Relaxed structures from a DFT study of (CH3)3CNH2 adsorbed on Ir(111) precovered with 1.9 (MeCp) per nm²

They can include metastable forms and reference structures, such as a clean host or a free molecule. Learned potentials proposed many of the starting structures, and made any amorphous part.

A slab (C22H32Ir150N), relaxed in rev-vdW-DF2 with the first 100 atoms held:
205
Lattice="13.643 0 0 -6.8215 11.8152 0 0 0 30" pbc="T T F"
Ir 1.364 0.788 6
Ir 4.093 0.788 6
Ir 6.821 0.788 6
Ir 9.55 0.788 6
Ir 12.279 0.788 6
Ir 0 3.151 6
Ir 2.729 3.151 6
Ir 5.457 3.151 6
Ir 8.186 3.151 6
Ir 10.914 3.151 6
Ir -1.364 5.514 6
Ir 1.364 5.514 6
Ir 4.093 5.514 6
Ir 6.822 5.514 6
Ir 9.55 5.514 6
Ir -2.729 7.877 6
Ir 0 7.877 6
Ir 2.729 7.877 6
Ir 5.457 7.877 6
Ir 8.186 7.877 6
Ir -4.093 10.24 6
Ir -1.364 10.24 6
Ir 1.364 10.24 6
Ir 4.093 10.24 6
Ir 6.822 10.24 6
Ir 0 0 8.228
Ir 2.729 0 8.228
Ir 5.457 0 8.228
Ir 8.186 0 8.228
Ir 10.914 0 8.228
Ir -1.364 2.363 8.228
Ir 1.364 2.363 8.228
Ir 4.093 2.363 8.228
Ir 6.822 2.363 8.228
Ir 9.55 2.363 8.228
Ir -2.729 4.726 8.228
Ir 0 4.726 8.228
Ir 2.729 4.726 8.228
Ir 5.457 4.726 8.228
Ir 8.186 4.726 8.228
Ir -4.093 7.089 8.228
Ir -1.364 7.089 8.228
Ir 1.364 7.089 8.228
Ir 4.093 7.089 8.228
Ir 6.821 7.089 8.228
Ir -5.457 9.452 8.228
Ir -2.729 9.452 8.228
Ir 0 9.452 8.228
Ir 2.729 9.452 8.228
Ir 5.457 9.452 8.228
Ir 0 1.575 10.456
Ir 2.729 1.575 10.456
Ir 5.457 1.575 10.456
Ir 8.186 1.575 10.456
Ir 10.914 1.575 10.456
Ir -1.364 3.938 10.456
Ir 1.364 3.938 10.456
Ir 4.093 3.938 10.456
Ir 6.822 3.938 10.456
Ir 9.55 3.938 10.456
Ir -2.729 6.301 10.456
Ir 0 6.301 10.456
Ir 2.729 6.301 10.456
Ir 5.457 6.301 10.456
Ir 8.186 6.301 10.456
Ir -4.093 8.665 10.456
Ir -1.364 8.665 10.456
Ir 1.364 8.665 10.456
Ir 4.093 8.665 10.456
Ir 6.821 8.665 10.456
Ir -5.457 11.027 10.456
Ir -2.729 11.027 10.456
Ir 0 11.027 10.456
Ir 2.729 11.027 10.456
Ir 5.457 11.027 10.456
Ir 1.364 0.788 12.684
Ir 4.093 0.788 12.684
Ir 6.821 0.788 12.684
Ir 9.55 0.788 12.684
Ir 12.279 0.788 12.684
Ir 0 3.151 12.684
Ir 2.729 3.151 12.684
Ir 5.457 3.151 12.684
Ir 8.186 3.151 12.684
Ir 10.914 3.151 12.684
Ir -1.364 5.514 12.684
Ir 1.364 5.514 12.684
Ir 4.093 5.514 12.684
Ir 6.822 5.514 12.684
Ir 9.55 5.514 12.684
Ir -2.729 7.877 12.684
Ir 0 7.877 12.684
Ir 2.729 7.877 12.684
Ir 5.457 7.877 12.684
Ir 8.186 7.877 12.684
Ir -4.093 10.24 12.684
Ir -1.364 10.24 12.684
Ir 1.364 10.24 12.684
Ir 4.093 10.24 12.684
Ir 6.822 10.24 12.684
Ir -0.001 0 14.913
Ir 2.726 0.017 14.913
Ir 8.19 0.006 14.916
Ir -1.356 2.361 14.898
Ir 1.364 2.363 14.912
Ir 4.067 2.353 14.9
Ir 6.83 2.357 14.906
Ir 9.544 2.353 14.912
Ir -2.726 4.739 14.913
Ir 0.01 4.731 14.931
Ir 2.709 4.715 14.907
Ir 5.448 4.729 14.894
Ir 8.191 4.729 14.879
Ir -4.073 7.081 14.906
Ir -1.368 7.09 14.911
Ir 1.36 7.083 14.899
Ir 4.09 7.108 14.91
Ir 6.823 7.114 14.904
Ir -2.712 9.44 14.91
Ir -0.012 9.444 14.909
Ir 2.738 9.437 14.919
Ir 5.459 9.448 14.909
Ir 8.177 9.443 14.917
Ir -1.363 11.811 14.878
Ir 4.099 11.806 14.895
Ir -1.4 3.916 17.037
Ir 4.125 3.955 17.044
Ir 5.465 6.26 17.047
Ir -4.106 8.668 17.043
Ir -5.417 11.005 17.04
Ir -0.023 1.571 17.134
Ir 5.463 1.565 17.051
Ir 10.914 1.571 17.061
Ir 9.534 3.944 17.068
Ir 6.813 3.953 17.063
Ir 0.014 6.313 17.134
Ir 2.717 6.304 17.062
Ir 8.178 6.274 17.058
Ir 1.374 8.675 17.058
Ir -2.704 11.048 17.062
Ir -0.009 11.043 17.071
Ir 2.712 11.036 17.054
Ir 5.445 11.038 17.133
Ir 8.191 1.592 17.205
Ir 2.765 1.551 17.316
Ir 1.371 3.95 17.278
Ir -2.756 6.291 17.296
Ir 4.058 8.647 17.303
Ir 6.844 8.65 17.28
Ir -1.364 8.707 17.311
C 0.462 1.835 19.181
C -0.479 6.57 19.187
C 5.467 10.479 19.183
C 1.839 1.261 19.282
C 0.663 3.315 19.26
C 2.069 3.611 19.322
C -1.87 6.013 19.273
C -2.818 7.096 19.326
C -0.66 8.05 19.283
C 6.2 8.198 19.316
C 4.283 9.571 19.281
C 6.65 9.564 19.265
N 7.921 1.444 19.38
C 2.821 2.316 19.371
C 4.702 8.194 19.361
C -2.059 8.389 19.369
H 7.87 0.42 19.485
H 6.949 1.779 19.456
H 9.291 3.858 19.537
H 10.64 1.703 19.579
H 2.013 0.268 19.703
H -0.111 3.964 19.668
H -2.072 5.024 19.689
H 0.127 8.691 19.688
H 3.332 9.917 19.693
H 7.604 9.9 19.676
H -0.314 1.405 19.827
H 2.485 4.511 19.779
H 0.291 6.125 19.832
H -3.808 7.016 19.782
H 6.769 7.38 19.763
H 5.472 11.365 19.829
H 4.814 2.974 19.892
H 4.281 6.133 19.865
H -3.596 9.834 19.856
H 2.889 7.236 20.039
H 4.537 1.219 20.085
H -1.933 10.425 20.072
C 4.078 2.213 20.195
C 3.978 7.148 20.167
C -2.583 9.545 20.178
C 8.739 3.533 20.439
H 7.723 3.956 20.367
C 10.118 1.432 20.517
C 8.708 2.011 20.535
H 10.098 0.333 20.591
H 4.219 7.278 21.239
H -2.625 9.26 21.246
H 3.832 2.372 21.262
H 9.236 3.952 21.328
H 10.695 1.826 21.368
C 7.974 1.579 21.814
H 6.95 1.984 21.837
H 7.915 0.48 21.884
H 8.507 1.947 22.703

A slab (C22H32Ir150N), relaxed in rev-vdW-DF2 with the first 100 atoms held:
205
Lattice="13.643 0 0 -6.8215 11.8152 0 0 0 30" pbc="T T F"
Ir 1.364 0.788 6
Ir 4.093 0.788 6
Ir 6.821 0.788 6
Ir 9.55 0.788 6
Ir 12.279 0.788 6
Ir 0 3.151 6
Ir 2.729 3.151 6
Ir 5.457 3.151 6
Ir 8.186 3.151 6
Ir 10.914 3.151 6
Ir -1.364 5.514 6
Ir 1.364 5.514 6
Ir 4.093 5.514 6
Ir 6.822 5.514 6
Ir 9.55 5.514 6
Ir -2.729 7.877 6
Ir 0 7.877 6
Ir 2.729 7.877 6
Ir 5.457 7.877 6
Ir 8.186 7.877 6
Ir -4.093 10.24 6
Ir -1.364 10.24 6
Ir 1.364 10.24 6
Ir 4.093 10.24 6
Ir 6.822 10.24 6
Ir 0 0 8.228
Ir 2.729 0 8.228
Ir 5.457 0 8.228
Ir 8.186 0 8.228
Ir 10.914 0 8.228
Ir -1.364 2.363 8.228
Ir 1.364 2.363 8.228
Ir 4.093 2.363 8.228
Ir 6.822 2.363 8.228
Ir 9.55 2.363 8.228
Ir -2.729 4.726 8.228
Ir 0 4.726 8.228
Ir 2.729 4.726 8.228
Ir 5.457 4.726 8.228
Ir 8.186 4.726 8.228
Ir -4.093 7.089 8.228
Ir -1.364 7.089 8.228
Ir 1.364 7.089 8.228
Ir 4.093 7.089 8.228
Ir 6.821 7.089 8.228
Ir -5.457 9.452 8.228
Ir -2.729 9.452 8.228
Ir 0 9.452 8.228
Ir 2.729 9.452 8.228
Ir 5.457 9.452 8.228
Ir 0 1.575 10.456
Ir 2.729 1.575 10.456
Ir 5.457 1.575 10.456
Ir 8.186 1.575 10.456
Ir 10.914 1.575 10.456
Ir -1.364 3.938 10.456
Ir 1.364 3.938 10.456
Ir 4.093 3.938 10.456
Ir 6.822 3.938 10.456
Ir 9.55 3.938 10.456
Ir -2.729 6.301 10.456
Ir 0 6.301 10.456
Ir 2.729 6.301 10.456
Ir 5.457 6.301 10.456
Ir 8.186 6.301 10.456
Ir -4.093 8.665 10.456
Ir -1.364 8.665 10.456
Ir 1.364 8.665 10.456
Ir 4.093 8.665 10.456
Ir 6.821 8.665 10.456
Ir -5.457 11.027 10.456
Ir -2.729 11.027 10.456
Ir 0 11.027 10.456
Ir 2.729 11.027 10.456
Ir 5.457 11.027 10.456
Ir 1.364 0.788 12.684
Ir 4.093 0.788 12.684
Ir 6.821 0.788 12.684
Ir 9.55 0.788 12.684
Ir 12.279 0.788 12.684
Ir 0 3.151 12.684
Ir 2.729 3.151 12.684
Ir 5.457 3.151 12.684
Ir 8.186 3.151 12.684
Ir 10.914 3.151 12.684
Ir -1.364 5.514 12.684
Ir 1.364 5.514 12.684
Ir 4.093 5.514 12.684
Ir 6.822 5.514 12.684
Ir 9.55 5.514 12.684
Ir -2.729 7.877 12.684
Ir 0 7.877 12.684
Ir 2.729 7.877 12.684
Ir 5.457 7.877 12.684
Ir 8.186 7.877 12.684
Ir -4.093 10.24 12.684
Ir -1.364 10.24 12.684
Ir 1.364 10.24 12.684
Ir 4.093 10.24 12.684
Ir 6.822 10.24 12.684
Ir 0.002 0.022 14.903
Ir 2.728 0.023 14.902
Ir 8.185 0.006 14.913
Ir -1.35 2.356 14.917
Ir 1.364 2.364 14.912
Ir 4.077 2.361 14.908
Ir 6.827 2.36 14.914
Ir 9.54 2.357 14.915
Ir -2.727 4.738 14.913
Ir 0.006 4.729 14.916
Ir 2.724 4.729 14.918
Ir 5.452 4.745 14.915
Ir 8.186 4.728 14.881
Ir -4.073 7.079 14.903
Ir -1.365 7.088 14.911
Ir 1.364 7.082 14.919
Ir 4.091 7.09 14.913
Ir 6.8 7.078 14.903
Ir -2.707 9.44 14.906
Ir -0.011 9.438 14.909
Ir 2.738 9.442 14.915
Ir 5.441 9.439 14.9
Ir -5.459 9.453 14.899
Ir -1.364 11.812 14.88
Ir 4.096 11.811 14.881
Ir -1.395 3.915 17.04
Ir 4.133 3.921 17.042
Ir -4.127 8.679 17.04
Ir 1.359 8.706 17.039
Ir 6.85 8.685 17.041
Ir -5.454 10.991 17.041
Ir 5.458 1.559 17.063
Ir 10.909 1.558 17.068
Ir 1.358 3.94 17.129
Ir 6.834 3.946 17.07
Ir 9.532 3.941 17.069
Ir 0.001 6.3 17.127
Ir 2.727 6.298 17.13
Ir 8.185 6.282 17.057
Ir -2.711 11.042 17.058
Ir -0.015 11.038 17.07
Ir 2.738 11.042 17.071
Ir 5.437 11.036 17.062
Ir 8.194 1.588 17.213
Ir -0.033 1.554 17.312
Ir 2.758 1.562 17.28
Ir -2.76 6.285 17.286
Ir 5.49 6.288 17.315
Ir -1.37 8.703 17.309
Ir 4.084 8.7 17.28
C 1.366 3.389 19.182
C -0.48 6.561 19.179
C 3.199 6.586 19.183
C 2.138 1.123 19.319
C 0.194 2.462 19.287
C 2.563 2.495 19.263
C -1.863 5.992 19.266
C 4.584 6.028 19.288
C -2.822 7.063 19.321
C -0.674 8.041 19.28
C 3.383 8.07 19.264
C 4.786 8.379 19.319
C 0.642 1.093 19.366
N 7.898 1.394 19.378
C 5.553 7.094 19.367
C -2.078 8.364 19.365
H 7.821 0.368 19.451
H 6.933 1.75 19.456
H 10.628 1.646 19.582
H 9.252 3.783 19.598
H -0.753 2.795 19.718
H 3.518 2.848 19.657
H -2.047 4.995 19.671
H 4.767 5.038 19.713
H 0.099 8.688 19.7
H 2.605 8.724 19.662
H 2.723 0.321 19.772
H 1.361 4.273 19.832
H 0.284 6.114 19.827
H 2.434 6.143 19.834
H -3.81 6.974 19.779
H 5.195 9.285 19.77
H 7.518 7.83 19.883
H -3.655 9.752 19.878
H 7.151 10.835 19.887
H 12.512 0.031 20.01
H 7.339 6.064 20.017
H -2.009 10.412 20.051
C 13.599 0.018 20.167
C 6.825 7.023 20.169
C -2.624 9.509 20.177
H 10.072 0.21 20.476
C 10.101 1.312 20.496
C 8.698 1.903 20.549
C 8.739 3.426 20.51
H 7.721 3.85 20.503
H 0.16 0.175 21.244
H 6.588 7.133 21.244
H -2.629 9.229 21.248
H 10.677 1.633 21.378
H 9.273 3.811 21.393
H 7.912 0.326 21.847
C 7.969 1.426 21.815
H 6.944 1.828 21.856
H 8.504 1.765 22.714

A slab (C22H32Ir150N), relaxed in rev-vdW-DF2 with the first 100 atoms held:
205
Lattice="13.643 0 0 -6.8215 11.8152 0 0 0 30" pbc="T T F"
Ir 1.364 0.788 6
Ir 4.093 0.788 6
Ir 6.821 0.788 6
Ir 9.55 0.788 6
Ir 12.279 0.788 6
Ir 0 3.151 6
Ir 2.729 3.151 6
Ir 5.457 3.151 6
Ir 8.186 3.151 6
Ir 10.914 3.151 6
Ir -1.364 5.514 6
Ir 1.364 5.514 6
Ir 4.093 5.514 6
Ir 6.822 5.514 6
Ir 9.55 5.514 6
Ir -2.729 7.877 6
Ir 0 7.877 6
Ir 2.729 7.877 6
Ir 5.457 7.877 6
Ir 8.186 7.877 6
Ir -4.093 10.24 6
Ir -1.364 10.24 6
Ir 1.364 10.24 6
Ir 4.093 10.24 6
Ir 6.822 10.24 6
Ir 0 0 8.228
Ir 2.729 0 8.228
Ir 5.457 0 8.228
Ir 8.186 0 8.228
Ir 10.914 0 8.228
Ir -1.364 2.363 8.228
Ir 1.364 2.363 8.228
Ir 4.093 2.363 8.228
Ir 6.822 2.363 8.228
Ir 9.55 2.363 8.228
Ir -2.729 4.726 8.228
Ir 0 4.726 8.228
Ir 2.729 4.726 8.228
Ir 5.457 4.726 8.228
Ir 8.186 4.726 8.228
Ir -4.093 7.089 8.228
Ir -1.364 7.089 8.228
Ir 1.364 7.089 8.228
Ir 4.093 7.089 8.228
Ir 6.821 7.089 8.228
Ir -5.457 9.452 8.228
Ir -2.729 9.452 8.228
Ir 0 9.452 8.228
Ir 2.729 9.452 8.228
Ir 5.457 9.452 8.228
Ir 0 1.575 10.456
Ir 2.729 1.575 10.456
Ir 5.457 1.575 10.456
Ir 8.186 1.575 10.456
Ir 10.914 1.575 10.456
Ir -1.364 3.938 10.456
Ir 1.364 3.938 10.456
Ir 4.093 3.938 10.456
Ir 6.822 3.938 10.456
Ir 9.55 3.938 10.456
Ir -2.729 6.301 10.456
Ir 0 6.301 10.456
Ir 2.729 6.301 10.456
Ir 5.457 6.301 10.456
Ir 8.186 6.301 10.456
Ir -4.093 8.665 10.456
Ir -1.364 8.665 10.456
Ir 1.364 8.665 10.456
Ir 4.093 8.665 10.456
Ir 6.821 8.665 10.456
Ir -5.457 11.027 10.456
Ir -2.729 11.027 10.456
Ir 0 11.027 10.456
Ir 2.729 11.027 10.456
Ir 5.457 11.027 10.456
Ir 1.364 0.788 12.684
Ir 4.093 0.788 12.684
Ir 6.821 0.788 12.684
Ir 9.55 0.788 12.684
Ir 12.279 0.788 12.684
Ir 0 3.151 12.684
Ir 2.729 3.151 12.684
Ir 5.457 3.151 12.684
Ir 8.186 3.151 12.684
Ir 10.914 3.151 12.684
Ir -1.364 5.514 12.684
Ir 1.364 5.514 12.684
Ir 4.093 5.514 12.684
Ir 6.822 5.514 12.684
Ir 9.55 5.514 12.684
Ir -2.729 7.877 12.684
Ir 0 7.877 12.684
Ir 2.729 7.877 12.684
Ir 5.457 7.877 12.684
Ir 8.186 7.877 12.684
Ir -4.093 10.24 12.684
Ir -1.364 10.24 12.684
Ir 1.364 10.24 12.684
Ir 4.093 10.24 12.684
Ir 6.822 10.24 12.684
Ir 0.003 0.014 14.902
Ir 2.726 0.015 14.898
Ir 8.184 0.005 14.912
Ir -1.354 2.357 14.91
Ir 1.362 2.359 14.913
Ir 4.07 2.352 14.912
Ir 6.824 2.36 14.911
Ir 9.538 2.356 14.908
Ir -2.727 4.74 14.911
Ir 0.002 4.729 14.917
Ir 2.72 4.721 14.9
Ir 5.451 4.73 14.895
Ir 8.187 4.731 14.882
Ir -4.076 7.083 14.903
Ir -1.369 7.09 14.909
Ir 1.357 7.089 14.899
Ir 4.1 7.098 14.915
Ir 6.807 7.098 14.908
Ir -2.713 9.444 14.908
Ir -0.014 9.445 14.909
Ir 2.743 9.435 14.928
Ir 5.461 9.437 14.909
Ir 8.174 9.445 14.924
Ir -1.364 11.812 14.881
Ir 4.093 11.809 14.881
Ir -1.401 3.921 17.035
Ir 4.12 3.952 17.046
Ir -4.103 8.685 17.04
Ir -5.434 11.014 17.04
Ir 5.428 11.06 17.049
Ir 5.459 1.565 17.063
Ir 10.901 1.561 17.062
Ir 9.53 3.943 17.064
Ir 1.381 3.955 17.15
Ir 6.817 3.952 17.061
Ir 0.016 6.308 17.137
Ir 2.708 6.29 17.053
Ir 5.452 6.277 17.146
Ir 8.192 6.267 17.051
Ir 1.373 8.686 17.056
Ir -0.012 11.042 17.072
Ir 2.726 11.036 17.067
Ir -2.706 11.053 17.061
Ir 8.19 1.589 17.209
Ir -0.037 1.577 17.265
Ir 2.765 1.581 17.323
Ir -2.753 6.287 17.289
Ir -1.367 8.705 17.313
Ir 4.053 8.682 17.317
Ir 6.861 8.684 17.262
C 1.359 3.361 19.197
C -0.475 6.57 19.185
C 5.475 6.876 19.19
C 6.678 7.76 19.247
C 0.547 1.103 19.301
C 2.034 1.065 19.328
C 2.53 2.421 19.335
C 0.147 2.485 19.254
C -1.853 5.991 19.266
C -2.821 7.056 19.322
C 4.298 7.802 19.331
C -0.681 8.049 19.285
C 6.267 9.137 19.297
C 4.778 9.16 19.326
N 7.907 1.442 19.38
C -2.086 8.362 19.369
H 7.803 0.42 19.477
H 6.953 1.827 19.455
H 9.367 3.789 19.549
H 10.64 1.584 19.575
H 7.631 7.398 19.639
H -0.804 2.848 19.651
H 4.167 3.787 19.733
H -2.032 4.995 19.674
H 2.681 6.41 19.691
H 0.088 8.703 19.704
H 2.576 0.235 19.786
H -0.058 0.313 19.75
H 5.479 5.986 19.836
H 0.293 6.129 19.834
H -3.802 6.956 19.791
H 6.862 9.929 19.755
H 4.23 9.984 19.788
H 1.368 4.237 19.86
H -3.676 9.735 19.878
H -2.037 10.413 20.048
H 4.525 2.078 20.087
C 3.739 2.846 20.123
C 3.084 7.357 20.095
H 2.285 8.11 20.053
C -2.642 9.503 20.178
H 7.821 3.944 20.413
H 10.036 0.216 20.543
C 10.106 1.316 20.506
C 8.723 1.958 20.538
C 8.819 3.478 20.458
H 3.444 3.012 21.177
H 3.362 7.185 21.152
H -2.644 9.227 21.249
H 9.351 3.865 21.342
H 10.699 1.658 21.369
C 7.975 1.543 21.815
H 6.968 1.99 21.844
H 7.871 0.448 21.873
H 8.524 1.881 22.706
